First-principles data

HSE06 hybrid DFT gives Ba3Mg5ZnSb6 (space group P31m) a calculated band gap of 1.26 eV.